Calculated properties

Formula & Symmetry & System & Functional & Remark & Si-29 contact hyperfine constant [MHz] & ²⁹Si dipolar hyperfine coupling T (A∥ = a_iso + 2T) [MHz] \\
\hline
Si-I & - & interstitial Sc atom, charge +2, spin 1/2, about C3v symmetry, nucleus: Si with 4 Si at 2.33 to 2.48 Å and 1 Sc at 2.49 Å, 2.49 Å from the atom with the most spin & PBEsol on HSE06 geometries & the isotropic part lacks core polarization & -78.5 & -1.88 \\
4H-SiC & - & interstitial Co atom, 4H polytype, charge 0, spin 1/2, about Cs symmetry, nucleus: Si with 4 C at 1.81 to 1.89 Å, 3.79 Å from the atom with the most spin & PBEsol on HSE06 geometries & this charge is never the stable one; the isotropic part lacks core polarization & -17.8 & -3.11 \\
β-Si3N4 & P63/m, hexagonal & P substituting for Si, charge -2, spin 1/2, about C1 symmetry, nucleus: Si with 4 N at 1.72 to 1.75 Å, 2.89 Å from the atom with the most spin, mean of 2 alike & PBEsol on HSE06 geometries & this charge is never the stable one; the isotropic part lacks core polarization & -38.1 & -2.04 \\
alpha-quartz SiO2 & P3221, trigonal & Pt substituting for Si, charge +1, spin 1/2, about C2 symmetry, nucleus: Si with 4 O at 1.60 to 1.62 Å, 5.63 Å from the atom with the most spin, mean of 2 alike & r2SCAN on HSE06 geometries & the ground state is unsure; the isotropic part lacks core polarization & 0.82 & -0.15 \\
zinc blende Si0.5Ge0.5 & - & interstitial F atom, an ordered alloy, charge 0, spin 1/2, about Cs symmetry, nucleus: Si with 4 Ge at 2.38 to 2.40 Å, 5.51 Å from the atom with the most spin & HSE06 & this charge is never the stable one; the isotropic part lacks core polarization & -34.8 & -2.54 \\